Computed values

According to r2SCAN, monoclinic Sr2Pd2Si [C2/c] has a maximum ρλ over the transport axes of 50.0 ×10⁻¹⁶ Ω m².
According to r2SCAN, tetragonal Y5Rh4In [P4/mmm] has a maximum ρλ over the transport axes of 19.7 ×10⁻¹⁶ Ω m².